Calculated properties

At the LDA level, the (110) surface of beta-Sn (I41/amd) (8.2 Å film) (remark: doubtful: it includes the strain energy of another functional's geometry) shows a surface energy of 0.74 J m⁻². Experimentally, Sn (I41/amd) has a mean surface energy of 0.685 J/m² (solid-vapour, at the melting point).

At the PBE level, orthorhombic Ni2AlAs(010) surface (Pmn21) (10.8 Å slab) shows a surface energy of 1.96 J m⁻².

At the r2SCAN level, the (11-20) surface of Li3LaCSe (P3m1) (10.1 Å film) (remark: doubtful: it includes the strain energy of another functional's geometry) shows a surface energy of 0.67 J m⁻².

At the PBE level, trigonal C2Si(11-20) surface (P3m1) (4.4 Å slab) shows a surface energy of 1.88 J m⁻².